Simulation summary

| Compound | Symmetry | System | Functional | Result |
|---|---|---|---|---|
| Sr3TaGa2O9 | P-3m1 | germanium on the gallium site (Ge_Ga), on 1 of 4 sublattice sites | vdW-DF3-opt1 | N(E) within ~0.4 eV of EF 0.334 states/eV per atom |
| MnNi6Ga | P-6m2 | - | LDA | N(E) within ~0.4 eV of EF 1.212 states/eV per atom; electron spin polarization in an energy window around EF 2.50 %; max. atomic spin moment ms 2.946 μ_B |
| NaSrAs | F-43m | (110) face, thickness t = 12.6 Å | PBEsol | surface energy per unit area 0.56 J/m2 |
| Ir4Rh5Ni | P4/mmm | (110) face, thickness t = 3.8 Å | r2SCAN | avg. NN distance rNN 2.520 angstrom; slab thickness d between the centres of the outermost atoms 1.842 angstrom; min. internuclear distance 2.463 angstrom |